Calculated properties

Ti4Mo2Si5 (C2/c), Ge substituting for Si (next to 4 Mo, 3 Si and 3 Ti), 1 in 20
functional: HSE
density of states within about 0.4 eV of the Fermi energy: 0.311 states/eV per atom

VFe6Ga (P4/mmm)
functional: r²SCAN
remark: doubtful
density of states within about 0.4 eV of the Fermi energy: 0.601 states/eV per atom
spin polarisation of the electronic states near the Fermi level: -25.24 %
largest local spin magnetic moment μ$_{spin}$: 2.718 μ_B

orthorhombic CaGa$_2$Al (Pnma), neutral point defect Ga$_\text{i}$, 32-atom cell
functional: HISS
density of states within about 0.4 eV of the Fermi energy: 0.186 states/eV per atom

CaPtSn (P31m), As substituting for Sn, 1 in 9
functional: AM05
density of states within about 0.4 eV of the Fermi energy: 0.479 states/eV per atom

Y2CoNiB2N2 (P-4m2), neutral Co interstitial, 32-atom cell
functional: DFT-LDA
density of states within about 0.4 eV of the Fermi energy: 0.365 states/eV per atom
spin polarisation of the electronic states near the Fermi level: -5.76 %
total spin magnetic moment of the cell: 1.101 μ_B
largest local spin magnetic moment μ$_{spin}$: 0.646 μ_B

cubic perovskite SrFeO$_3$ (Pm$\bar{3}$m), point defect Zr$_\text{Sr}$, 25% Zr
functional: optB88-vdW+U
density of states within about 0.4 eV of the Fermi energy: 0.160 states/eV per atom
spin polarisation of the electronic states near the Fermi level: 94.69 %
total spin magnetic moment of the cell: 18 μ_B
largest local spin magnetic moment μ$_{spin}$: 4.014 μ_B

trigonal ordered PtSe$_{1.6}$Te$_{0.4}$ (P3m1), neutral point defect V$_\text{Pt}$ (site 1 of 5), 45-atom cell
functional: HSEsol
density of states within about 0.4 eV of the Fermi energy: 0.219 states/eV per atom

tetragonal Y$_2$GaSi$_2$ (P4/mbm), neutral point defect Y$_\text{Ga}$, 30-atom cell
functional: r²SCAN
density of states within about 0.4 eV of the Fermi energy: 0.388 states/eV per atom

TaPt2 (I4/mmm), Al substituting for Pt, 1 in 18
functional: SOGGA11
remark: doubtful: the average over energy may be far from the value at the Fermi level itself, and can even change the other way
density of states within about 0.4 eV of the Fermi energy: 0.356 states/eV per atom

TiTa2Nb3C3 (R3)
functional: r²SCAN+D3(BJ)
density of states within about 0.4 eV of the Fermi energy: 0.499 states/eV per atom

rhombohedral Sc$_8$PTe$_3$S$_3$ (R$\bar{3}$m), neutral point defect N$_\text{i}$, 30-atom cell
functional: GGA-PBEsol
density of states within about 0.4 eV of the Fermi energy: 0.530 states/eV per atom

C40 NbGe$_2$, neutral point defect Nb$_\text{Ge}$, 27-atom cell
functional: HSE
density of states within about 0.4 eV of the Fermi energy: 0.301 states/eV per atom

ZrCuGe (P4/nmm), Ni substituting for Cu, 1 in 8
functional: GGA-PBEsol
density of states within about 0.4 eV of the Fermi energy: 0.412 states/eV per atom

Sc6GeSe2S3 (C2/m), Zr substituting for Sc (site 2 of 2), 1 in 18
functional: rev-vdW-DF2
density of states within about 0.4 eV of the Fermi energy: 0.457 states/eV per atom

beta1-Cu$_3$Al (Fm$\bar{3}$m), point defect Mg$_\text{Al}$, 1 in 8
functional: r²SCAN
density of states within about 0.4 eV of the Fermi energy: 0.262 states/eV per atom

triclinic HfCu$_8$In$_3$ (P1)
functional: HSE03
density of states within about 0.4 eV of the Fermi energy: 0.221 states/eV per atom

Pt3Pd4Au (C2/m), neutral Pt vacancy (next to 8 Pd and 4 Pt), 32-atom cell
functional: r²SCAN
density of states within about 0.4 eV of the Fermi energy: 1.417 states/eV per atom

trigonal Zr$_4$Sb$_2$AsP (P$\bar{3}$m1), neutral point defect V$_\text{Zr}$ (3-fold site), 32-atom cell
functional: GGA-PBEsol
density of states within about 0.4 eV of the Fermi energy: 0.467 states/eV per atom

hexagonal Ni$_3$InSn$_5$ (P6/mmm), neutral point defect V$_\text{Sn}$ (next to 6 Ni), 27-atom cell
functional: r²SCAN
density of states within about 0.4 eV of the Fermi energy: 0.558 states/eV per atom

hexagonal MgYPt$_2$P$_2$ (P6$_3$/mmc), point defect Lu$_\text{Y}$, 1 in 6
functional: optB88-vdW
density of states within about 0.4 eV of the Fermi energy: 0.362 states/eV per atom

CaIr2Si (I41/amd)
functional: r²SCAN
density of states within about 0.4 eV of the Fermi energy: 0.432 states/eV per atom

FeIn2Se4 (I-4), Bi substituting for Fe, 1 in 5
functional: GGA-PBEsol
density of states within about 0.4 eV of the Fermi energy: 0.332 states/eV per atom
spin polarisation of the electronic states near the Fermi level: -95.71 %
total spin magnetic moment of the cell: 15 μ_B
largest local spin magnetic moment μ$_{spin}$: 3.073 μ_B

A15 Nb$_3$In, point defect Hf$_\text{Nb}$, 1 in 24
functional: GGA-PBEsol
density of states within about 0.4 eV of the Fermi energy: 1.253 states/eV per atom

orthorhombic TiPtPd (Pnma), point defect Zr$_\text{Ti}$, 1 in 8
functional: HISS
density of states within about 0.4 eV of the Fermi energy: 0.387 states/eV per atom